Calculated properties

CaZrO$_3$ (calcium zirconium oxide) (R$\bar{3}$) / r²SCAN / K$_0$: 138 GPa [lab value: CaZrO3 (GdFeO3-type perovskite, Pnma): bulk modulus = 154 GPa (isothermal, from high-pressure compression)]
Hf-Os-Zn compound Hf$_2$OsZn (Fm$\bar{3}$m) / r²SCAN / K$_0$: 176 GPa
Ta$_8$CoSi$_3$ (tantalum cobalt silicide) (P4/nnc) / r²SCAN / K$_0$: 232 GPa
ScAlO$_3$ perovskite / r²SCAN / K$_0$: 228 GPa [lab value: bulk modulus = 218 GPa (GdFeO3-type perovskite, isothermal, from high-pressure compression)]